Calculated properties

r2SCAN on r2SCAN+rVV10 geometries predicts that a surface Ru atom (bonded to 9 Ru, and to C and O of the adsorbate; 1.2 Å below the adsorbate-free surface's top heavy atom; one of 3 alike) beside intact adsorbed Co(CO)3(NO) on Ru(0001)-p(2×2)-O (θ = 1/4, hcp sites) (coverage 0.99 per nm²) has a Bader charge of Ru (ground state) of 0.19 e and a Bader charge of Ru (with the core hole, counting its charge) of -0.13 e.